Computed values

MnSb2F12, sheet, +1.5% uniaxial strain in its plane, at right angles to a shortest lattice vector by r²SCAN → electron affinity 5.7 eV
Hf2S8SnTi, two-dimensional (2D) nanosheet, +1.5% in-plane uniaxial strain perpendicular to the shortest lattice vector, other dimensions fixed by GGA-PBEsol → electron affinity 5.8 eV
MoTe2, sheet by HSE → electron affinity 3.5 eV
Se2W, two-dimensional (2D) nanosheet, lattice parameters set to WS2 values by HSE03 → electron affinity 3.4 eV